## 4-layer WSe2 with AbA BcB CaC AbA stacking, stacking listed bottom to top, anions in uppercase, symmetric dual-gate doping, electronic temperature 300 K, fixed atomic positions
rev-vdW-DF2 with spin-orbit coupling results
remark: not checked against measurements
n_1/n_tot (layers numbered from the bottom) at electron doping n_tot = 0.3×10¹³ cm⁻²: 0.31
n_2/n_tot (layers numbered from the bottom) at electron doping n_tot = 0.3×10¹³ cm⁻²: 0.40
n_3/n_tot (layers numbered from the bottom) at electron doping n_tot = 0.3×10¹³ cm⁻²: 0.23
n_4/n_tot (layers numbered from the bottom) at electron doping n_tot = 0.3×10¹³ cm⁻²: 0.06
n_1/n_tot (layers numbered from the bottom) at electron doping n_tot = 1×10¹³ cm⁻²: 0.31
n_2/n_tot (layers numbered from the bottom) at electron doping n_tot = 1×10¹³ cm⁻²: 0.37

## 4-layer stack of InSe in AbbA BccB AbbA BccB stacking, stacking listed bottom to top, anions in uppercase, symmetric dual-gate doping, electronic temperature 300 K, fixed atomic positions
rev-vdW-DF2 with spin-orbit coupling results
remark: not checked against measurements
n_1/n_tot (layers numbered from the bottom) at electron doping n_tot = 0.3×10¹³ cm⁻²: 0.23
n_2/n_tot (layers numbered from the bottom) at electron doping n_tot = 0.3×10¹³ cm⁻²: 0.28
n_3/n_tot (layers numbered from the bottom) at electron doping n_tot = 0.3×10¹³ cm⁻²: 0.26
n_4/n_tot (layers numbered from the bottom) at electron doping n_tot = 0.3×10¹³ cm⁻²: 0.23
n_1/n_tot (layers numbered from the bottom) at electron doping n_tot = 1×10¹³ cm⁻²: 0.23
n_2/n_tot (layers numbered from the bottom) at electron doping n_tot = 1×10¹³ cm⁻²: 0.28

## In2S3/In2S3 bilayer with α-In2Se3-type layers, sixfold sides facing each other and stacking sequence AbBcA BaCcB, stacking listed bottom to top, anions in uppercase, symmetric dual-gate doping, electronic temperature 300 K, fixed atomic positions
rev-vdW-DF2 with spin-orbit coupling results
remark: not checked against measurements
n_1/n_tot (layers numbered from the bottom) at electron doping n_tot = 0.3×10¹³ cm⁻²: 0.50
n_2/n_tot (layers numbered from the bottom) at electron doping n_tot = 0.3×10¹³ cm⁻²: 0.50
n_1/n_tot (layers numbered from the bottom) at electron doping n_tot = 1×10¹³ cm⁻²: 0.50
n_2/n_tot (layers numbered from the bottom) at electron doping n_tot = 1×10¹³ cm⁻²: 0.50
n_1/n_tot (layers numbered from the bottom) at electron doping n_tot = 3×10¹³ cm⁻²: 0.50
n_2/n_tot (layers numbered from the bottom) at electron doping n_tot = 3×10¹³ cm⁻²: 0.50